Computed values

Task: estimate the DFT-r2SCAN result for V2MoMn (Fm-3m).
Answer: wavelength (dip in reflectance) 530 nm and reflectance (dip in reflectance) 52 %